Simulation summary

crystal, system, theory, remark, Ru 3d5/2 chemical shift referenced to the substrate's own Ru 3d5/2 line [eV], initial-state component of the Ru 3d5/2 binding energy shift with respect to the substrate line [eV], ΔBE_final(Ru 3d5/2) vs. substrate peak [eV]
bare RuAl(110) surface, "surface Ru atom (bonded to H, 6 Al and 4 Ru, and to C and Al of the adsorbate; 0.2 Å above the adsorbate-free surface's top heavy atom) beside intact adsorbed AlEt3, surface coverage 1.00 nm⁻²", r2SCAN ΔSCF on r2SCAN+rVV10 geometries, "its lab check passed, but had no case like this", 0.17, 0.26, -0.09